{"compound": "hexagonal ZnS", "expt.": "band gap = 3.91 eV (2H, 2 K, gap at Gamma)", "method": "LDA", "theoretical minimum vertical band gap [eV]": 2.199}
{"compound": "CsCl-type PdIn", "expt.": "a = 3.25 Å (B2)", "method": "PBEsol", "theoretical density [g/cm3]": 10.73, "⟨d_NN⟩ [Å]": 2.812, "cell parameter a [Å]": 3.247, "mean In-site bond distance (CN = 12) [Å]": 2.957}
{"compound": "TiW₂Al", "space_group": "P4/mmm", "method": "PBEsol", "remark": "without LO-TO splitting", "ω_max(Γ) [cm-1]": 358}
{"compound": "TaV₂N₃", "space_group": "P6̄m2", "method": "PBEsol", "remark": "without LO-TO splitting", "ω_max(Γ) [cm-1]": 662}